Calculated properties

Formula; System; Theory; Remark; Result
HF adsorbed on amorphous HfO2 with 6.7 F per nm²; coverage 0.84 per nm², intact; HSE06-D3//r2SCAN+rVV10; "not checked against measurements; one small patch, and a learned potential made the glass; the surface is metastable, as it has a lower form; at best metastable, as a reacted form is lower in r2SCAN+rVV10; a bond of the surface opens"; adsorption energy (negative if bound) -1.06 eV
1,2,4-triazole adsorbed on diamond(100)-(2×1), with one H on each dimer atom; adsorbed as the whole molecule, 0.99 per square nanometre; r2SCAN+rVV10; not checked against measurements; adsorption energy (negative if bound) -0.34 eV
MgCp2 adsorbed on bare amorphous InGaZnO4; adsorbed as the whole molecule, 0.86 per square nanometre; ωB97M-V//r2SCAN+rVV10; "not checked against measurements; partly dissociated, with a bond stretched by over 18%; one small patch, and a learned potential made the glass; at best metastable, as a reacted form is lower in r2SCAN+rVV10"; adsorption energy (negative if bound) -2.70 eV
CH4 adsorbed on fluorinated bixbyite Y2O3(111), with 3.1 bridging F per nm²; coverage 0.52 per nm², intact; r2SCAN+rVV10; not checked against measurements; adsorption energy (negative if bound) -0.31 eV
CH3C(CH2)OH surface species on a RuAl(100) slab with aluminum termination; -; r2SCAN+rVV10//rev-vdW-DF2; the same calculation in rev-vdW-DF2 missed its lab check; "adsorption energy (negative if bound) -1.28 eV; formation energy (against CH4(g), H2O(g) and H2(g)) 2.45 eV"
1,2,4-triazole adsorbed on amorphous SiO2 with 4.1 F per nm²; coverage 0.69 per nm², intact; RPBE-D3//r2SCAN+rVV10; "not checked against measurements; one small patch, and a learned potential made the glass; the surface is metastable, as it has a lower form"; adsorption energy (negative if bound) -0.44 eV
MoOBr3 on a tetragonal MoSi2(110) surface terminated by both Mo and Si atoms; -; RPBE//rev-vdW-DF2; the same calculation in rev-vdW-DF2 missed its lab check; "adsorption energy (negative if bound) -2.99 eV; formation energy (against Mo(s), HBr(g), H2O(g) and H2(g)) -3.90 eV"
BCl3/β-Si3N4(0001) adsorption system, bare surface; adsorbed as the whole molecule, 0.67 per square nanometre; ωB97M-V//r2SCAN+rVV10; "not checked against measurements; the surface is metastable, as it has a lower form; at best metastable, as a reacted form is lower in r2SCAN+rVV10"; adsorption energy (negative if bound) -1.89 eV